r2SCAN meta-GGA gives V3Ga2C (space group P4132) a calculated band gap Eg of 0.00 eV.